Calculated properties

Crystal, Symmetry, System, Method, Result
HfTi2Nb3N6, "C2/m, no. 12", +2% uniaxial strain along [001], DFT-PBE, electronic DOS in a window of about ±0.4 eV centered on the Fermi energy 0.424 states/eV per atom
Nb4S5Se3, P3m1, -, DFT (r2SCAN), theoretical band-gap energy 0.00 eV
Sn3As2, "Pn-3m, no. 224", at 1.5 GPa, DFT (r2SCAN), atomic volume 29.8 Å^3/atom
LuCo3B2, P6/mmm, -, DFT (LDA), electronic DOS in a window of about ±0.2 eV centered on the Fermi energy 0.570 states/eV per atom